{"formula": "a Ga vacancy with added 3 H near the interface of Si3N4 on the polar faces of Al0.25Ga0.75N", "case": "3.2 Å into the Al0.25Ga0.75N from interface 1, the metal face, (0001), of Al0.25Ga0.75N against Si3N4", "xc": "TASK", "remark": "one site in one model; the same calculation in HSE06 missed its lab check", "defect transition level (+1/0) above E_V of Al0.25Ga0.75N [eV]": 0.15}
{"formula": "near-interface Al vacancy in Al2O3/Al0.25Ga0.75N(0001)", "case": "d = 4.1 Å from interface 2 into Al0.25Ga0.75N, (000-1) N-face of Al0.25Ga0.75N abutting Al2O3, NN: 4 N", "xc": "HSE06", "remark": "one site in one model; the defect moves or rebonds away from this site; this method missed its lab check", "defect transition level (+3/0) above E_V of Al0.25Ga0.75N [eV]": 1.00, "CTL (+3/0) depth below the Al0.25Ga0.75N CBM [eV]": 2.71, "trap energy E_T − E_V for the +3/0 transition, with respect to the a-Al2O3 valence band [eV]": 2.05, "E_C − E_t (+3/0, a-Al2O3) [eV]": 3.39}
{"formula": "interstitial H near the interface of SiO2 on the polar faces of Al0.25Ga0.75N", "case": "2.6 Å into the Al0.25Ga0.75N from interface 2, the N face, (000-1), of Al0.25Ga0.75N against SiO2, bonded to 1 N at charge +1, bonded to 3 Al at charge -1", "xc": "TASK", "remark": "one site in one model; its depth differs with its charge; the same calculation in HSE06 missed its lab check", "defect transition level (+1/-1) above E_V of Al0.25Ga0.75N [eV]": 2.68}